{"compound": "Nb3ScC4", "space_group": "Pm-3m, #221", "method": "r²SCAN, from the Fermi surface", "average plasma frequency ωp [eV]": 5.77}